Task: estimate the r²SCAN+rVV10 result for (001)-oriented polar orthorhombic Hf0.5Zr0.5O2 (space group Pca2_1) between short-circuited (110)-oriented tungsten electrodes (abrupt-interface single-domain slab with 8 cation planes, ordered cation arrangement, film lattice imposed in plane on bcc W, zero of polarization at cubic fluorite, 1/2 H inserted at the top interface per topmost cation, P toward the top electrode) (remark: not checked against measurements; includes any change in the interface's reconstruction).
Answer: energy change from the stoichiometric interface (relative to H2 at 0 K, uncorrected) -0.67 eV per H added

Task: estimate the PBEsol with a finer k-mesh on r²SCAN+rVV10 geometries result for a shorted capacitor of wurtzite Al0.67Sc0.33N (0001) between Pt(111) electrodes (8 cation planes thick, ordered alloy with zigzag chains of the rarer cation, fcc Pt strained to fit the film, abrupt single-domain model, with 1/3 H added for each outermost cation at its top interface, polarized away from the top interface) (remark: not checked against measurements; includes any change in the interface's reconstruction).
Answer: energy change from the stoichiometric interface (relative to H2 at 0 K, uncorrected) -0.60 eV per H added